First-principles data

compound & system & theory & shortest distance from the molecule's C to the surface's Co [Å] & shortest distance from the molecule's Ru to the surface's Co [Å] & height of the precursor's Ru above the undisturbed layer's top heavy atom [Å] & net Bader charge of the adsorbed molecule [e] \\
\hline
Co (0001), bare & tricarbonyl(trimethylenemethane)ruthenium adsorbed on a full inhibitor layer of trimethoxy(propyl)silane (bound by Si(nPr)(OMe)3 → SiC6H15O3* + ½ H2; 1.4 per nm²), less one molecule per cell,, 1.47 nm² cell & r²SCAN+rVV10 & 1.88 & 2.37 & -2.0 & -2.38 \\